{"compound": "a-InGaZnO4 at a low density of 4.75 g/cm³", "system": "O atom (bonded to 1 In and 2 Ga; 3.36 Å from the defect) at interstitial H (charge +1; as a hydroxyl; nearest metals Ga at 2.4 Å, In at 2.7 Å, Ga at 3.3 Å, Zn at 3.5 Å and Ga at 3.7 Å)", "method": "HSE06 on r²SCAN geometries", "remark": "such values missed their lab check; a learned potential made the glass", "NQCC C_Q for ¹⁷O [MHz]": 6.11}
{"compound": "amorphous SiO2 with 4.1 OH/nm²", "system": "reaction O-H* + RuO4 → O-RuO3(OH)* at a full inhibitor layer of butylphosphonic acid (bound by BuPO3H2 + OH* → PC4H10O3* + H2O; 3.4 per nm²), less one molecule per cell,, 1.45 nm² cell", "method": "optB88-vdW//r²SCAN+rVV10", "remark": "not checked against measurements; one patch of a glass that a learned potential made; the slab has a lower form", "reaction energy from the separated reactants to the adsorbed products [eV]": 0.45}